Calculated properties

Crystal, System, Method, Remark, Intramolecular C–N bond length of the adsorbed species [Å], Intramolecular N–Si bond length of the adsorbed species [Å], Longest Si-H bond length in the adsorbate [Å]
SiH3N(CH3)2 adsorbed on Si-terminated tetragonal MoSi2(112) precovered with 3.6 (Cp) per nm², 1.65 nm² cell, rev-vdW-DF2, the search may have missed a lower arrangement of the layer, 1.45, 1.73, 1.50
SiH3N(CH3)2 adsorbed on Si-terminated tetragonal WSi2(112) precovered with 4.0 N(CH3)2 per nm², 1.24 nm² cell, rev-vdW-DF2, -, 1.45, 1.72, 1.51